Crystal  Symmetry  Case  Functional  Remark  Result
amorphous In2O3  -  In atom (with a share of the trapped electrons; neighbours O at 2.14, 2.17 and 2.18 Å; H at 2.08 Å; nearest metal In at 2.85 Å; 1.69 Å from the defect) at an O vacancy holding one H (charge -1; as H on metal; the missing O was bonded to 3 In; nearest metals In at 1.7 Å, In at 1.9 Å, In at 2.2 Å, In at 3.3 Å and In at 3.7 Å)  HSE06 ΔSCF on r2SCAN geometries  not checked against measurements; a learned potential made the glass; the structure isn't a minimum in HSE06; it may ionize in a larger cell; metals trap two of the electrons, and in HSE06 such forms are almost never as stable as charge +1; without the cell's charged background, about 0.2 eV higher per unit of positive charge  In 3d core-level binding energy shift relative to the In average in the defect-free film -0.21 eV
monoclinic zirconia  -  substitutional Ru on the Zr site (Ru_Zr), charge -3, spin 1/2, about C1 symmetry, nucleus: Zr with 7 O at 2.01 to 2.30 Å and 1 Ru at 2.79 Å, 2.79 Å from the atom with the most spin  PBEsol on HSE06 geometries  hardly checked against measurements for such a metal; this charge is never the stable one; the isotropic part is numerically unsure by about 3 MHz; the isotropic part lacks core polarization  ⁹¹Zr Fermi contact term A_iso 1.65 MHz
titanium nitride  Fm-3m, no. 225  ordered Hf-for-Ti substitution (1 per 8 Ti sites), neutral Ti7HfN8 cell of symmetry Fm-3m, in tension along [100], other stresses relaxed  DFT (r2SCAN)  -  minimum Ti–N distance at maximum stress among atoms that are neighbors in the unstrained crystal 2.05 Å; length of the longest original Ti–N bond at the stress maximum 2.47 Å; minimum Hf–N distance at maximum stress among atoms that are neighbors in the unstrained crystal 2.14 Å; length of the longest original Hf–N bond at the stress maximum 2.40 Å
bare Pt(111) surface  -  ordered monolayer of the sulfonic acid C6H6O3S (R-SO3H → RSO3* + ½ H2, R = phenyl), 5 × 10¹⁴ molecules/cm², 2 per cell  optB88-vdW on rev-vdW-DF2 geometries  this kind of calculation missed its lab check; such changes were mostly too negative; noisy by about 0.05 eV; includes a rearrangement of the surface  work function shift ΔΦ on coating -2.93 eV
reaction Rh(MeCp)(chd)* → Rh(cyclo[CH2CHCHCHCHCH])(MeCp)* + H* on Rh(111) precovered with 10.2 H per nm²  -  1.57 nm² cell, chd: 1,3-cyclohexadiene  rev-vdW-DF2  this method missed its lab check on clean surfaces' barriers; any barrier to entering the layer is left out  apparent activation energy relative to the gas-phase reactant -0.47 eV
Ir(cyclo[CCHCHCHCH])(cod) adsorbed on Ir(100)  -  cod: 1,5-cyclooctadiene  RPBE//rev-vdW-DF2  the same calculation in rev-vdW-DF2 missed its lab check; an adsorbate's ring lies on the surface, and has nearly left its metal  formation energy referenced to solid Ir and gas-phase CH4 and H2 13.95 eV
amorphous In-Ga-Zn oxide (In:Ga:Zn = 4:1:1)  -  O atom (bonded to 2 In and 1 Ga; to 3 In and 1 Ga without the defect; 3.32 Å from the defect) at interstitial H (charge -1; as a hydroxyl; nearest metals Ga at 2.5 Å, Ga at 2.5 Å, In at 2.6 Å, In at 2.7 Å and In at 2.8 Å)  HSE06 on r2SCAN geometries  such values missed their lab check; a learned potential made the glass; the structure isn't a minimum in HSE06; metals trap two of the electrons, and in HSE06 such forms are almost never as stable as charge +1  C_Q(¹⁷O) 4.26 MHz
reaction Ru(Me-amd)2(CO)2* → Ru(CH3NC(CH3)NCH2)(Me-amd)(CO)2* + H* on Ru(0001) precovered with 5.0 CH3 per nm²  -  1.59 nm² cell, Me-amd: N,N'-dimethylacetamidinate  harmonic transition-state theory on rev-vdW-DF2  this method missed its lab check on clean surfaces' barriers; any barrier to entering the layer is left out; may be too fast, as any rise to the separated fragments isn't counted  log10 of the reactive sticking probability at 300 °C, assuming no blocking by the layer 0.0